r2SCAN-D4//ωB97X-D3(BJ) predicts that the gas-phase electron-impact dissociative ionization Zn(SH)2 + e⁻ → SH⁺ + Zn(SH) + 2e⁻ (remark: not checked against measurements) has a thermodynamic threshold energy at 0 K of 13.89 eV. ωB97M-V//ωB97X-D3(BJ) gives the gas-phase ion-pair formation e⁻ + InMe2(acac) → InMe(acac)⁺ + CH3⁻ + e⁻ (acac: acetylacetonato) (remark: not checked against measurements) a thermodynamic threshold energy at 0 K of 8.55 eV. PBE0-D3(BJ)//ωB97X-D3(BJ) gives the gas-phase dissociative ionization e⁻ + SiMe2(SH) → SiMe2 + SH⁺ + 2 e⁻ (remark: not checked against measurements) a thermodynamic threshold energy at 0 K of 13.41 eV. B2GP-PLYP-D3(BJ)//ωB97X-D3(BJ) predicts that the gas-phase electron-impact dissociative ionization e + SiHBr2I → SiHBr2⁺ + I + 2e (remark: not checked against measurements) has a thermodynamic threshold energy at 0 K of 10.64 eV. r2SCAN-D4//ωB97X-D3(BJ) gives dissociative electron attachment to gas-phase In(PH3) giving In⁻ + PH3 (remark: not checked against measurements; an atom's spin-orbit lowering may be too small) a thermodynamic threshold energy at 0 K of -0.25 eV. B2GP-PLYP-D3(BJ)//ωB97X-D3(BJ) gives the gas-phase dissociative ionization e⁻ + AsH2(OtBu) → AsH(OtBu) + H⁺ + 2 e⁻ (remark: not checked against measurements) a thermodynamic threshold energy at 0 K of 16.38 eV. CCSD(T)//ωB97X-D3(BJ) gives the gas-phase dissociative electron attachment e⁻ + MoCl2Br3 → MoCl2Br2 + Br⁻ (remark: not checked against measurements; some of this molecule's thresholds have a large triples correction) a thermodynamic threshold energy at 0 K of -2.00 eV. r2SCAN-D4//ωB97X-D3(BJ) predicts that the gas-phase dissociative ionization e⁻ + W(CO)4(CNMe) → W(CO)3(CNMe)⁺ + CO + 2 e⁻ (CNMe: methyl isocyanide) (remark: not checked against measurements) has a thermodynamic threshold energy at 0 K of 9.50 eV. PBE0-D3(BJ)//ωB97X-D3(BJ) gives the gas-phase dissociative ionization e⁻ + AlMe(OSiMe3) → AlMe + OSiMe3⁺ (rearranged) + 2 e⁻ (remark: not checked against measurements) a thermodynamic threshold energy at 0 K of 10.23 eV. B2GP-PLYP-D3(BJ)//ωB97X-D3(BJ) gives the gas-phase dissociative ionization e⁻ + ZnEt(SiMe3) → ZnEt + SiMe3⁺ + 2 e⁻ (remark: not checked against measurements) a thermodynamic threshold energy at 0 K of 8.96 eV. PBE0-D3(BJ)//ωB97X-D3(BJ) predicts that the gas-phase ion-pair dissociation e⁻ + SeHF → SeH⁺ + F⁻ + e⁻ (remark: not checked against measurements) has a thermodynamic threshold energy at 0 K of 9.76 eV. B2GP-PLYP-D3(BJ)//ωB97X-D3(BJ) gives the gas-phase DEA reaction SnHI + e⁻ → SnH⁻ + I (remark: not checked against measurements) a thermodynamic threshold energy at 0 K of 1.67 eV. PBE0-D3(BJ)//ωB97X-D3(BJ) gives the gas-phase DEA reaction InI3 + e⁻ → InI2⁻ + I (remark: not checked against measurements) a thermodynamic threshold energy at 0 K of -0.65 eV. PBE0-D3(BJ)//ωB97X-D3(BJ) gives dissociative ionization of gaseous MnOF2 into MnF2 + O⁺ + 2 e⁻ by electron impact (remark: not checked against measurements; the double hybrid and the other functionals disagree) a thermodynamic threshold energy at 0 K of 16.36 eV. r2SCAN-D4//ωB97X-D3(BJ) gives dissociative electron attachment to gas-phase MoSF2 yielding F⁻ and MoSF (remark: not checked against measurements) a thermodynamic threshold energy at 0 K of 2.13 eV. PBE0-D3(BJ)//ωB97X-D3(BJ) predicts that the gas-phase dissociative ionization e⁻ + EtOH → CH2CH2OH⁺ (rearranged) + H + 2 e⁻ (parent molecule: ethanol) has a thermodynamic threshold energy at 0 K of 10.57 eV. B2GP-PLYP-D3(BJ)//ωB97X-D3(BJ) gives the gas-phase dissociative electron attachment e⁻ + NHEt → C2H5 + NH⁻ (parent molecule: ethylaminyl radical) (remark: not checked against measurements) a thermodynamic threshold energy at 0 K of 3.01 eV. B2GP-PLYP-D3(BJ)//ωB97X-D3(BJ) gives the gas-phase dissociative electron attachment e⁻ + AlMeEt → AlMe + C2H5⁻ (remark: not checked against measurements) a thermodynamic threshold energy at 0 K of 1.97 eV. PBE0-D3(BJ)//ωB97X-D3(BJ) gives the gas-phase dissociative electron attachment e⁻ + SiCl3(Me-amd) → SiCl2(Me-amd)⁻ (rearranged) + Cl (Me-amd: N,N'-dimethylacetamidinato) (remark: not checked against measurements) a thermodynamic threshold energy at 0 K of 2.54 eV. CCSD(T)//ωB97X-D3(BJ) gives electron attachment to an isolated TiCl2(NH2)2 molecule with dissociation into neutral TiCl2(NH2) and the NH2⁻ anion (remark: not checked against measurements; some of this molecule's thresholds have a large triples correction) a thermodynamic threshold energy at 0 K of 2.88 eV. PBE0-D3(BJ)//ωB97X-D3(BJ) predicts that the gas-phase dissociative electron attachment e⁻ + CoCp(CO)(PH3) → Co(CO)(PH3) + Cp⁻ (remark: not checked against measurements) has a thermodynamic threshold energy at 0 K of 1.52 eV. r2SCAN-D4//ωB97X-D3(BJ) gives the gas-phase DEA reaction TiHF + e⁻ → TiH⁻ + F (remark: not checked against measurements) a thermodynamic threshold energy at 0 K of 5.78 eV. r2SCAN-D4//ωB97X-D3(BJ) gives NH2⁻ formation from gaseous SiH(NH2)3 by electron-induced ion-pair dissociation, leaving SiH(NH2)2⁺ (remark: not checked against measurements) a thermodynamic threshold energy at 0 K of 9.86 eV. PBE0-D3(BJ)//ωB97X-D3(BJ) gives SiH3O⁻ formation from gaseous AlCl(OSiH3) by electron-induced ion-pair dissociation, leaving AlCl⁺ (remark: not checked against measurements) a thermodynamic threshold energy at 0 K of 9.73 eV. PBE0-D3(BJ)//ωB97X-D3(BJ) predicts that dissociative ionization of gaseous CHF2CF2 into C2F4 + H⁺ + 2 e⁻ by electron impact (parent molecule: 1,1,2,2-tetrafluoroethyl radical) (remark: not checked against measurements) has a thermodynamic threshold energy at 0 K of 15.75 eV. B2GP-PLYP-D3(BJ)//ωB97X-D3(BJ) gives the gas-phase dissociative electron attachment e⁻ + GeEtCl → GeCl + C2H5⁻ (remark: not checked against measurements) a thermodynamic threshold energy at 0 K of 2.87 eV. B2GP-PLYP-D3(BJ)//ωB97X-D3(BJ) gives the gas-phase dissociative electron attachment e⁻ + Al(iBu) → Al⁻ + iBu (remark: not checked against measurements) a thermodynamic threshold energy at 0 K of 2.45 eV. r2SCAN-D4//ωB97X-D3(BJ) predicts that the gas-phase dissociative ionization e⁻ + NbCl5(OH2) → NbCl4(OH2) + Cl⁺ + 2 e⁻ (remark: not checked against measurements) has a thermodynamic threshold energy at 0 K of 16.16 eV. ωB97M-V//ωB97X-D3(BJ) gives the gas-phase dissociative electron attachment e⁻ + Ti(NEtMe)2 → Ti(NEtMe) + NEtMe⁻ (remark: not checked against measurements; a ground state's spin is unsure) a thermodynamic threshold energy at 0 K of 2.92 eV. ωB97M-V//ωB97X-D3(BJ) predicts that dissociative electron attachment to gas-phase SiHCl2I yielding Cl⁻ and SiHClI (remark: not checked against measurements) has a thermodynamic threshold energy at 0 K of 1.07 eV. r2SCAN-D4//ωB97X-D3(BJ) predicts that the gas-phase dissociative ionization e⁻ + SiH2MeCl → SiH2Me⁺ + Cl + 2 e⁻ (remark: not checked against measurements) has a thermodynamic threshold energy at 0 K of 12.20 eV. B2GP-PLYP-D3(BJ)//ωB97X-D3(BJ) gives the gas-phase dissociative electron attachment e⁻ + TiCl3(OSiMe3) → TiCl3⁻ + OSiMe3 (remark: not checked against measurements) a thermodynamic threshold energy at 0 K of 3.12 eV.